DFT results

1. sapphire (Al2O3), O vacancy complexed with substitutional N on the O site, spin state with total moment 0 μB for defect charge +1 and 1 μB for defect charge 0: HISS + one-dimensional multiphonon theory with HSE06 coupling (remark: other routes probably dominate; such values missed their lab check badly, and real capture can be far faster) electron capture cross-section σ_n at 300 K via direct multiphonon emission, defect charge q = +1 before capture 6.8e-24 cm²